| formula | case | theory | initial-state Bader charge of Hf (no core hole) [e] | Hf Bader charge (core-hole state, incl. hole charge) [e] |
|---|---|---|---|---|
| clean monoclinic HfO2(-111) surface | surface Hf atom (bonded to 6 O, and to C of the adsorbate; 0.9 Å below the adsorbate-free surface's top heavy atom) beside intact adsorbed ZnEt2, θ = 0.76 nm⁻² | r²SCAN on r²SCAN+rVV10 geometries | 2.62 | 2.72 |